Calculations on C4H10N2O4 in P212121 (at 2 GPa) with r²SCAN+D3(BJ) (remark: without LO-TO splitting) yield a highest-frequency Γ mode without LO–TO splitting of 3580 cm⁻¹.
Calculations on CGdGeRu2 in Cmcm, orthorhombic with PET-OMat-S (machine-learned potential) (remark: without LO-TO splitting) yield a highest-frequency Γ mode without LO–TO splitting of 880 cm⁻¹.
Calculations on CsHgLiTe2 in I-4m2, tetragonal with r²SCAN (remark: without LO-TO splitting) yield a highest-frequency Γ mode without LO–TO splitting of 263 cm⁻¹.
Calculations on F6GaNiTl in P312, trigonal with CHGNet 0.3.0 (machine-learned potential) (remark: without LO-TO splitting) yield a highest-frequency Γ mode without LO–TO splitting of 424 cm⁻¹.
Calculations on Cu3Rh2 in R-3m, rhombohedral with PET-OMat-S (machine-learned potential) (remark: without LO-TO splitting) yield a highest-frequency Γ mode without LO–TO splitting of 242 cm⁻¹.
With GGA-PBEsol, we obtain for Cu2Pt3Ti in Cmmm, orthorhombic (remark: without LO-TO splitting) a highest-frequency Γ mode without LO–TO splitting of 247 cm⁻¹.
Calculations on Br6TlV in F-43m, cubic with GGA-PBEsol (remark: without LO-TO splitting) yield a highest-frequency Γ mode without LO–TO splitting of 219 cm⁻¹.
With PET-OMat-S+D3(BJ) (machine-learned potential), we obtain for Cu3SSe3V in R3m, rhombohedral (remark: without LO-TO splitting) a highest-frequency Γ mode without LO–TO splitting of 413 cm⁻¹.